crystal & case & method & remark & result \\
\hline
a free-standing (001) film of 8 cation layers cut from polar orthorhombic (Pca21) ZrO2 & polar axis c, with 1 × (F⁻ added on the positive face and O replaced by F on the negative face) per 27 Å² cell & one-shot HSE06 on r2SCAN+rVV10 orbitals and geometries & not checked against measurements & surface energy γ (mean of both faces, relative to the crystal and free HF and H2O at 0 K) 1.0 J/m^2; ΔE vs. bulk m-phase (P21/c) and free HF and H$_{2}$O at 0 K 260.3 meV per cation; bulk energy of the parent phase with respect to monoclinic P21/c bulk 62.4 meV per cation \\
isolated slab with 6 metal-atom layers built from bulk P21/c HfO$_{2}$ in the (100) orientation & surface loading of 2 HF for every 27 Å² of each face & r2SCAN+rVV10 & not checked against measurements & surface energy γ (mean of both faces, relative to the crystal and free HF at 0 K) -0.8 J/m^2; energy measured from the monoclinic (P21/c) bulk and a reservoir of free HF at 0 K -212.9 meV per cation; E$_{ads}$ per HF on the clean slab (negative if exothermic) -2.508 eV \\
unsupported (100) nanosheet comprising 8 cationic layers of t-Hf$_{0.5}$Zr$_{0.5}$O$_{2}$ (P42/nmc) & indexed using lattice parameters 3.6, 3.6 and 5.2 Å, alternating planes of hafnium and zirconium, uptake of 3 H$_{2}$O per 37 Å² cell on each face & r2SCAN on r2SCAN+rVV10 geometries & the same calculation in r2SCAN+rVV10 missed its lab check; it may have no barrier to the lower form; only metastable & surface energy γ (mean of both faces, relative to the crystal and free H2O at 0 K) -0.2 J/m^2 \\